Computed values

1. monoclinic ordered LaAl<sub>0.5</sub>Ga<sub>0.5</sub>O<sub>3</sub> (C2/m): r²SCAN+D3(BJ) formation energy -3.35 eV/atom
2. orthorhombic Nb<sub>2</sub>CuAl intermetallic (Pmmm), neutral H in an interstitial position, supercell size: 32 atoms, reference: pure elements: MACE-MPA-0 (machine-learned potential) formation energy -0.30 eV
3. orthorhombic CuNi<sub>3</sub>Sn<sub>2</sub> intermetallic (Immm), (001) face, d<sub>slab</sub> = 12.8 Å: GGA-PBEsol work function 4.38 eV
4. PdPtSe2S2 (P-1): rev-vdW-DF2 lattice constant a 5.602 Å, lattice constant b 5.707 Å, lattice constant c 7.935 Å, density 6.860 g/cm³, mean distance to the nearest neighbour 2.308 Å, mean spacing of the layers 3.965 Å